According to r²SCAN+D3(BJ), SrI2 [R-3m, No. 166] has a hole effective mass (harmonic mean over directions) of 0.797 m₀.
According to DFT-LDA, Cu4ZnAl(010) surface [C2/m, No. 12] (3.5 Å film) has an E_vac − EF of 4.56 eV.
According to HSE12s, NiCuAl(001) surface [Cmcm, No. 63] (9.5 Å film) (remark: doubtful: it includes the strain energy of another functional's geometry) has a surface formation energy of 1.90 J/m^2.
At the r²SCAN+rVV10 level, TaMnNi5Rh [Pmmm, No. 47] (remark: doubtful: it includes the strain energy of another functional's geometry) shows a formation energy per atom of -0.30 eV per atom.
At the HSE06 hybrid DFT level, NaHClBr(010) surface [Cm, No. 8] (4.4 Å film) shows a surface formation energy of 0.09 J/m^2.
According to MS-PBEl, Zr3RhCu2Al3 [P-62m] (remark: doubtful: it includes the strain energy of another functional's geometry) has a formation energy per atom of -0.64 eV per atom.
According to r²SCAN+D3(BJ)-ATM, SrRh2Zn [R-3m, No. 166] has a D(E) averaged from about 0.2 eV below to about 0.2 eV above EF of 0.665 states/eV per atom and an average electron speed at the Fermi level of 2.541 10⁵ m/s.
According to r2SCAN meta-GGA, a neutral Cu interstitial defect (Cu_i) in CsCaMnCl6 [C2, No. 5] (27-atom cell) has a maximum host-atom displacement of 1.544 angstrom.
At the PET-OMAD-S (machine-learned potential) level, Ag3Cu7 [Pmmm, No. 47] (remark: without LO-TO splitting) shows a maximum zone-center phonon frequency (no LO-TO splitting) of 242 cm-1.
At the DFT (PBEsol) level, a neutral In vacancy (next to 9 In and 3 Mg) in Mg2In3 [R-3m] (35-atom cell) (remark: doubtful: it relaxed to a cell whose proportions differ from the given one's by over 8%) shows a D(E) averaged from about 0.4 eV below to about 0.4 eV above EF of 0.405 states/eV per atom.
At the r2SCAN meta-GGA level, CaMg3O4 [Pmmm] shows a lattice parameter a of 3.067 angstrom, a unit cell dimension b of 4.426 angstrom and a length of lattice vector c of 6.198 angstrom.
According to HSE06 hybrid DFT, BiMnO3 [Pnma] has a D(E) averaged from about 0.4 eV below to about 0.4 eV above EF of 0.045 states/eV per atom, a spin polarisation near the Fermi level of 100 % and a highest spin magnetic moment among all atomic sites of 3.642 μ_B. Experimentally, BiMnO3 (monoclinic perovskite, C2) has an ordered moment of 3.2 μB (for Mn, 20 K, neutron powder diffraction).